{"formula": "SnSSe", "sg": "#12", "case": "nanosheet, 1 monolayer", "xc": "DFT-HSE06", "electron affinity χ [eV]": 4.99}
{"formula": "AgInSn", "sg": "#156", "case": "(11-20) surface, slab thickness = 8.5 Å", "xc": "DFT-PBEsol", "remark": "doubtful: it includes the strain energy of another functional's geometry", "surface formation energy [J m-2]": 0.41}
{"formula": "HfCoNiSi2", "sg": "#119", "case": "(100) surface, slab thickness = 3.7 Å", "xc": "DFT-PBEsol", "remark": "doubtful: the cells may differ in a second way, such as a distortion that only some of them made, so their differences needn't come from the stated change", "average DOS within approximately ±0.2 eV of the Fermi level [states/eV per atom]": 0.568}
{"formula": "K2SiF6", "case": "(110) film, about 12 Å thick, with H for the outermost F", "xc": "DFT-r2SCAN", "electron affinity χ [eV]": 0.54}
{"formula": "Tl2CdGeTe4", "sg": "I-42m", "case": "(100) surface, 12.5 Å film", "xc": "PW91", "E_vac − E_VBM [eV]": 5.19}
{"formula": "L10 NiCu", "sg": "#123", "case": "(110) surface, slab thickness = 14.2 Å", "xc": "BLYP", "E_vac − E_F [eV]": 4.36}
{"formula": "ScAlCTe", "sg": "R3m", "case": "(11-20) surface, 15.2 Å film", "xc": "DFT-PBEsol", "electron affinity χ [eV]": 4.11}
{"formula": "rock-salt ScP", "sg": "Fm-3m", "xc": "DFT-PBEsol", "average DOS within approximately ±0.4 eV of the Fermi level [states/eV per atom]": 0.141}
{"formula": "Tl2FeGeTe4", "sg": "I-42m", "case": "(100) surface, 12.3 Å film", "xc": "DFT-PBEsol", "electron affinity χ [eV]": 4.65}
{"formula": "Ta3NbSi4C8", "sg": "P3m1", "case": "Sb substituting for Si (site 4 of 4), 25% Sb", "xc": "SCAN", "average DOS within approximately ±0.4 eV of the Fermi level [states/eV per atom]": 0.248}
{"formula": "CoCuGaAs", "sg": "#31", "case": "(010) surface, slab thickness = 11.5 Å", "xc": "RPBE", "E_vac − E_F [eV]": 4.33}
{"formula": "Nb2AlN3", "sg": "#12", "xc": "DFT-PBEsol", "unit-cell parameter a [Å]": 10.36, "b-axis length [Å]": 2.940, "length of lattice vector c [Å]": 8.552}